Simulation summary

W3NbS4Te4 in P3m1
functional: r2SCAN+D3(BJ)
density: 8.201 g cm⁻³
mean distance to the closest neighbouring atom: 2.536 Å
a: 3.382 Å
unit-cell edge length c: 26.22 Å
average nearest-neighbor distance at the 6-coordinate Nb site: 2.612 Å